First-principles data

Compound; Functional; Remark; Result
hexagonal K3P(0001) on top of cubic MgAl2O4(111), coincidence cell 2; r2SCAN+rVV10; -; "work of separation (WoS) 2.08 J/m^2; shortest nearest-neighbour distance across the interface 2.32 Å; interface dipole potential step ΔV -1.55 eV"
orthorhombic CaBr2(110) on top of perovskite LaLuO3(111); r2SCAN+rVV10; -; "work of separation (WoS) 0.633 J/m^2; shortest nearest-neighbour distance across the interface 2.13 Å; interface dipole potential step ΔV 1.65 eV"
fcc Cu(111) on top of tetragonal K2UO4(001); r2SCAN+rVV10; this method failed a lab check: work of separation; work of separation (WoS) 0.409 J/m^2
bcc Ra(110) on top of α-W(110); r2SCAN+rVV10; -; "work of separation (WoS) 1.78 J/m^2; shortest nearest-neighbour distance across the interface 3.10 Å; contact potential difference (CPD) -2.64 eV"
pyrochlore La2Zr2O7(110) on top of cubic ZnS(110); r2SCAN+rVV10; -; "work of separation (WoS) 0.772 J/m^2; shortest nearest-neighbour distance across the interface 1.97 Å; interface dipole potential step ΔV -1.65 eV"
bcc Li(111) on top of L12 HfIr3(111), coincidence cell 3; r2SCAN+rVV10; -; "work of separation (WoS) 2.60 J/m^2; shortest nearest-neighbour distance across the interface 2.53 Å; contact potential difference (CPD) -2.03 eV"
P6/mmm SrPd5(11-21) on Pnma Mg2SiO4(010); r2SCAN+rVV10; this method failed a lab check: work of separation; work of separation (WoS) 1.48 J/m^2
P63/mmc Tl(0001) on Fm-3m NaI(100); r2SCAN+rVV10; this method failed a lab check: work of separation; work of separation (WoS) 0.284 J/m^2